Calculated properties

We ran PBEsol on Mo4Rh8CoNi3 [Cm] and found that its net magnetization is 0.02 μB per atom.

We ran PBEsol on a (010)-oriented CaMg3Zn surface [P2_1/m] (thickness t = 6.4 Å) and found that its surface energy per unit area is 0.78 J m⁻².

We ran HSE06 on a (110)-oriented ZrPtZn2 surface [F-43m] (thickness t = 8.9 Å) and found that its work function φ is 4.02 eV.

When the (11-20) surface of Cs2Y2S3Te [P3m1] (6.2 Å film) is calculated with HISS+SOC, the electron affinity (EA) is 1.64 eV.

We ran HSE06 on a (11-20)-oriented Cd4ZnS4Te surface [R3m] (thickness t = 8.3 Å) and found that its ionization potential is 6.09 eV.

We ran LDA on the (100) surface of Np2Pt2In [P4/mbm] (3.8 Å film) (remark: not the ground state) and found that its work function φ is 3.65 eV.

We ran LDA on AuAlTe2 [I-42d] and found that its bulk modulus is 63 GPa.

We ran LDA on a (010)-oriented Zr5TiZn6 surface [Cmmm] (thickness t = 20.7 Å) and found that its work function φ is 4.19 eV.

When a (100)-oriented NiAgZn4 surface [C2/m] (thickness t = 4.3 Å) is calculated with HSE06, the work function φ is 3.45 eV.

When SrGa5 [P6/mmm] is calculated with PET-OMAD-S (machine-learned potential), the average volume per atom is 20.4 A^3/atom.

When NiPd3Pt4Sn4 [Cm] is calculated with PBEsol (remark: doubtful: a label or description may not fit the structure that was computed), the energy relative to the composition-weighted average of PdPtSn and NiPtSn in their P21/m forms is 18.65 meV atom⁻¹.

We ran HSE06 on Ba2Sr3SnS6 [C2] and found that its mean interatomic distance between barium and its 6 nearest neighbouring atoms is 3.137 Å and its mean interatomic distance between strontium and its 6 nearest neighbouring atoms is 3.044 Å.